Calculations on N substituting for O in RuO2 (space group Pa-3) (1 in 32) with r2SCAN yield a lattice parameter along the a axis of 4.840 Å, a mean distance between the dopant and its 3 nearest neighbours of 1.920 Å and a volumetric strain based on volume per atom of 0.112 %.